DFT results

Within PET-OMat-S (machine-learned potential), Sc2FeRuIn2 in Amm2 is found to have an energy relative to the composition-weighted average of ScRuIn and ScFeIn in their I4mm forms of 15.20 meV/atom.